At the DFT (LDA) level, wurtzite GaN with Sc on 16.7% of the cation sites ((0001) film at 0% biaxial strain, one quasi-random Ga40Sc8N48 cell) (remark: not checked against measurements) shows an a-axis lattice constant of 3.208 Å and a c lattice parameter of 5.156 Å.